Simulation summary

At the r²SCAN level, rhenium incorporated on the molybdenum sublattice (Re_Mo) in 2H-molybdenum(IV) sulfide in P63/mmc (total magnetization (μB): 0 for q = +1, 1 for q = 0) (remark: such energies were too low in their lab check) shows a vertical photoionization energy (electron release from charge 0) of 0.38 eV and a vertical emission energy if radiative (hole capture at charge 0) of 0.61 eV.
At the r²SCAN level, the vacancy-sulfur pair (V_O–S_O) in baddeleyite-type hafnium dioxide (at O sites with 3 Hf neighbors (average 2.08 Å) and 3 Hf neighbors (average 2.08 Å), spin moment 1 μB in the -1 charge state and 0 μB in the -2 charge state) (remark: it has rearranged away from the named sites; one charge is never the lowest (negative U); such energies were too low in their lab check) shows a vertical photoionization energy (electron release from charge -2) of 0.74 eV.
According to r²SCAN, chlorine incorporated on the arsenic sublattice (Cl_As) in gallium(III) arsenide (total magnetization (μB): 0 for q = +2, 1 for q = +1) (remark: one charge is never the lowest (negative U); one charge would lose its carrier to a band; such energies were too low in their lab check) has a vertical photoionization energy (electron release from charge +1) of 0.41 eV and a vertical emission energy if radiative (hole capture at charge +1) of 0.55 eV.
At the r²SCAN level, the hydrogen-vacancy pair (H_i–V_Ga) in β-gallia in C2/m (4-fold O-coordinated Ga site, mean distance 1.84 Å, total magnetic moment 2 μB for q = +2 and 1 μB for q = +1) (remark: the same atoms are lower as another defect; the host also self-traps holes; such energies were too low in their lab check) shows a vertical photoionization energy (hole release from charge +2) of 2.43 eV.
According to HISS, the phosphorus-phosphorus pair (P_Si–P_C) in 4H-carborundum in P63mc (at the h site of C and the k site of Si, spin moment 0 μB in charge state +2 and 1 μB in charge state +1) (remark: one charge is never the lowest (negative U); the pair isn't bound at some charges; such values missed their lab check) has a vertical photoionization energy (electron release from charge +1) of 1.65 eV and a vertical emission energy if radiative (hole capture at charge +1) of 2.03 eV.
According to DD-r2SCAN, sulfur incorporated on the oxygen sublattice (S_O) in ordered Hf0.5Zr0.5O2 in Pc (O site, 2 Hf + 1 Zr neighbours at a mean 2.11 Å, net moment 0 μB at charge +2 and 1 μB at charge +1, metastable form at charge +1) (remark: a lower electronic state was found; one charge is never the lowest (negative U); the host also self-traps holes; such values missed their lab check) has a vertical photoionization energy (hole release from charge +2) of 5.60 eV.
At the r²SCAN level, Na on Zn's site next to a vacancy of O in wurtzite ZnO in P63mc (net spin 1 μB at charge 0 and 0 μB at charge -1) (remark: one charge is never the lowest (negative U); such energies were too low in their lab check) shows a vertical photoionization energy (electron release from charge -1) of 1.10 eV and a vertical emission energy if radiative (hole capture at charge -1) of 0.16 eV.
At the HSE06 level, Ta on Al's site in α-Al2O3 in R-3c (net spin 3 μB at charge -1 and 2 μB at charge -2) (remark: such energies were too low in their lab check) shows a vertical photoionization energy (electron release from charge -2) of 2.75 eV and a vertical emission energy if radiative (hole capture at charge -2) of 5.36 eV.
According to HSE06, B on C's site next to a vacancy of C in C in Fd-3m (net spin 1 μB at charge -2 and 0 μB at charge -3) (remark: the pair isn't bound at some charges; an unsure charge correction; such energies were too low in their lab check) has a vertical photoionization energy (electron release from charge -3) of 0.37 eV and a vertical emission energy if radiative (hole capture at charge -3) of 4.93 eV.
At the HSE06 level, antimony incorporated on the cadmium sublattice (Sb_Cd) in cadmium(II) telluride (total magnetization (μB): 0 for q = +1, 1 for q = 0) (remark: such energies were too low in their lab check) shows a vertical photoionization energy (electron release from charge 0) of 0.89 eV and a vertical emission energy if radiative (hole capture at charge 0) of 0.62 eV.
According to DD-r2SCAN, tellurium incorporated on the oxygen sublattice (Te_O) in bixbyite indium sesquioxide (total spin moment of 0 μB in the +6 charge state and 1 μB in the +5 charge state, with a metastable structure in the +6 charge state) (remark: it has rearranged away from the named sites; a lower state was found; one charge is never the lowest (negative U); an unsure charge correction; such values missed their lab check) has a vertical photoionization energy (electron release from charge +5) of 3.45 eV.
At the r²SCAN level, Au on Ga's site in CuAu-I ordered InGaAs2 in P-4m2 (net spin 0 μB at charge 0 and 1 μB at charge -1) (remark: the spin is unsure; such energies were too low in their lab check) shows a vertical photoionization energy (electron release from charge -1) of 0.14 eV, a vertical emission energy if radiative (hole capture at charge -1) of 0.16 eV and a vertical photoionization energy (hole release from charge 0) of 0.28 eV.
According to DD-r2SCAN, zinc incorporated on the zirconium sublattice (Zn_Zr) in baddeleyite (zirconium oxide) (total magnetization (μB): 2 for q = +2, 1 for q = +1) (remark: the same atoms are lower as another defect; one charge is never the lowest (negative U); the host also self-traps holes; such values missed their lab check) has a vertical photoionization energy (hole release from charge +2) of 2.53 eV.
At the HSE06 level, an oxygen monovacancy (V_O) in cubic scandium(III) oxide in Ia-3 (total magnetization (μB): 0 for q = 0, 1 for q = -1) (remark: such energies were too low in their lab check) shows a vertical photoionization energy (electron release from charge -1) of 1.06 eV and a vertical emission energy if radiative (hole capture at charge -1) of 4.65 eV.
According to HISS, N on O's site in rutile GeO2 in P42/mnm (net spin 0 μB at charge +5 and 1 μB at charge +4, in a metastable form at charge +4) (remark: it has rearranged away from the named sites; the same atoms are lower as another defect; an unsure charge correction; such values missed their lab check) has a vertical photoionization energy (electron release from charge +4) of 3.47 eV and a vertical emission energy if radiative (hole capture at charge +4) of 1.57 eV.